Crystal, Symmetry, System, Theory, Remark, Substitution energy [eV]
RaSrHfSnO6, F-43m, "Ba substituting for Ra, 1 in 4", r2SCAN meta-GGA, -, -0.55
Pd3S, Cmcm, "Br substituting for S, 1 in 8", HSE06 hybrid DFT, -, 1.71
Zr5TaSb2, C2/c, "As substituting for Sb, 1 out of 8", r²SCAN+SOC, doubtful: it includes the strain energy of another functional's geometry, -0.38
W3Se2Te4, P-6m2, "Sb substituting for Se, 1 out of 8", rVV10, -, 1.68
IrCuAl2, Cmme, "Ge substituting for Al (14-fold site), 1 in 24", HSE06 hybrid DFT, -, 2.14
Ge2SnF8, C2/m, "H substituting for F (site 3 of 3), 1 out of 24", DFT-LDA, doubtful: it includes the strain energy of another functional's geometry, 3.34
SC16 GaAs, -, "Sc substituting for Ga, 1 out of 16", HSE06 hybrid DFT, doubtful: it includes the strain energy of another functional's geometry, -1.26
Y2Sc5AlN8, C2/m, "O substituting for N (next to 4 Sc and 2 Y), 1 out of 16", MACE-MPA-0 (machine-learned potential), -, -3.61